Calculations on NiHfS$_2$ (P$\bar{3}$m1) with r²SCAN+rVV10 yield an atomic volume of 17.0 A^3/atom.
Calculations on GaAlF$_4$ (P4/mmm) with HSE06 hybrid DFT yield a calculated minimum vertical gap between the valence and conduction bands of 5.02 eV.
Calculations on BaAg$_2$CuSe$_3$ (P2$_1$/m) with r2SCAN meta-GGA yield an atomic volume of 23.3 A^3/atom.
Calculations on Tl2FeGaSe4 (I-42m) with HSE06 hybrid DFT yield a calculated minimum vertical gap between the valence and conduction bands of 1.10 eV.
Calculations on K$_2$NbO$_3$(OH) (Pc) with HSE06 hybrid DFT yield a calculated minimum vertical gap between the valence and conduction bands of 3.80 eV.
With r²SCAN, of the electrons alone, at long wavelengths, we obtain for CsHfO(AsO4) (Pna21) a refractive index of 1.766 and a double refraction of 0.046.
With r2SCAN meta-GGA, we obtain for LaMgSi2 (Cmmm) an E$_{form}$ of -0.62 eV atom⁻¹.
With r2SCAN meta-GGA, we obtain for MgNbB4 (Immm) a magnetic moment per atom of 0.00 Bohr magnetons per atom.
Calculations on BaSrTi$_2$O$_6$ (BST50) (P6$_3$/mmc) with r2SCAN meta-GGA yield a calculated band gap of 2.21 eV. In the lab, Ba0.5Sr0.5TiO3 (alloy, Pm-3m) shows an optical gap of 3.96 eV (film).
With r2SCAN meta-GGA, we obtain for K$_2$Cu$_2$HfTe$_4$ (C222) an ε$_{inf}$ of 6.30.
With HSE06 hybrid DFT, we obtain for KSnGeH (P3m1) a calculated band gap of 1.00 eV.
With r²SCAN+rVV10, we obtain for 3R-Nb$_2$CS$_2$ an E$_{form}$ of -1.05 eV atom⁻¹.